Computed values

crystal & symmetry & case & theory & remark & result \\
\hline
O interstitial in 10:1:1 (In:Ga:Zn) amorphous In-Ga-Zn oxide & - & site hosting a peroxide (O₂²⁻) unit at defect charge 0, one O lying 2.09 and 2.24 Å from two In, the other 2.06 Å from Zn and 2.14 Å from In, electron chemical potential at the CBM, ½O$_2$ reference state & DD-PBE0 & a learned potential made the glass; not checked against measurements, and a related check on crystals missed; one site in one model & defect formation energy E^f[X^q] for q = 0 0.81 eV; defect formation energy E^f[X^q] for q = -2 -1.32 eV \\
decomposition of chemisorbed or physisorbed AlCl3F to surface-bound AlCl2F and Cl on Al/Ir-terminated IrAl(110) & - & - & optB88-vdW//rev-vdW-DF2 & this method puts whole depositions too far uphill & reaction energy at infinite separation of the adsorbed species -0.40 eV \\
Si vacancy near the interface of SiO$_2$ on the (0001) and (000-1) faces of 4H-SiC & - & 4H-SiC(0001) Si face against SiO$_2$, interface 1, 3.2 Å into the 4H-SiC, 4 C nearest neighbours & TASK & one site in one model; the defect moves or rebonds away from this site; the same calculation in HSE06 missed its lab check & effective U for charge state +1 1.01 eV; effective U for charge state 0 -1.49 eV; effective U for charge state -1 1.26 eV \\
the aqueous cleavage of the Si-O bond of Si(OH)3-OCH3 (a cluster model of deposited SiO2) by acid hydrolysis with H3O⁺ & - & 3 further explicit waters, etchant at 1 mol/L, associative path & r2SCAN-D4/SMD//B3LYP-D4 & this method missed its lab check; probably too high, as the hydronium must stay beside the bond & activation free energy at 25 °C (largest rise from the reactants or any earlier minimum) 60.6 kJ/mol; per-bond log10 TST rate (rate in s⁻¹) for 1 M etchant at T = 25 °C 2.2 \\
Rh & No. 225 & randomly distributed Al_Rh substitutional defects, defect-to-lattice-site ratio 12.0:100 & LDA on PBEsol geometries & - & Fermi-level DOS per atom 1.1 states/(eV atom) \\
diamond cubic Si & - & N at an interstitial site neighboring Ge at a substitutional site, charge -1, C1 symmetry, local vibrational mode: the highest of 2, an asymmetric Si-N-Si stretch & RPBE at r2SCAN's lattice & - & harmonic wavenumber for a supercell of 64 lattice sites with single-k-point sampling 1125 cm⁻¹ \\
CHC adsorbed on Ir(211) & - & - & rev-vdW-DF2 & - & shortest C-Ir distance (adsorbate C, surface Ir) 2.04 angstrom; C-C bond length of the adsorbed species 1.45 angstrom; length of the C–H bond in the adsorbed state 1.10 angstrom \\
amorphous Si3N4 with 4.3 NH2 and 4.3 NH per nm² & - & (cyclopentadienyl)tris(dimethylamido)hafnium adsorbed on a full inhibitor layer of pivalic acid (bound by tBuCOOH + NH2* → C5H9O2* + NH3; 3.4 per nm²), 1.16 nm² cell & transition-state theory on rev-vdW-DF2//r2SCAN+rVV10 & not checked against measurements; one patch of a glass that a learned potential made; the slab has a lower form; with estimated vibrations & base-10 logarithm of the rate constant for desorption of the intact molecule in s⁻¹ at 150 °C 12.4 \\
gas-phase electron-impact dissociative ionization e + Hf(NCO)$_4$ → Hf(NCO)$_3$⁺ + NCO + 2e & - & - & B2GP-PLYP-D3(BJ)//ωB97X-D3(BJ) & not checked against measurements & thermodynamic threshold (T = 0 K) 12.89 eV \\
adsorbate-free monoclinic WO$_3$(001) surface & - & ordered monolayer of the sulfonic acid C10H5F17O3S (R-SO3H → RSO3* + H*, R = 1H,1H,2H,2H-perfluorodecyl, H* on a surface anion), 3.69 molecules/nm², 2 per cell & BEEF-vdW on rev-vdW-DF2 geometries & not checked against measurements; protons moved, so the layer isn't quite the equation's product & average reaction energy per adsorbate (uncoated surface and gas as reference, negative = favourable) -1.82 eV \\
gas-phase reaction TaF4(OtBu) → TaF4(OH) + Me2C=CH2 & - & - & ωB97M(2)//PBE0-D3(BJ) & not checked against measurements & reaction enthalpy at 298 K 92.7 kJ/mol \\
the gas-phase reaction Nb(NtBu)(NMe2)3 → Nb(NtBu)H(NMe2)2 + MeN=CH2 & - & - & CCSD(T)//PBE0-D3(BJ) & not checked against measurements & reaction enthalpy at 298 K 177.6 kJ/mol \\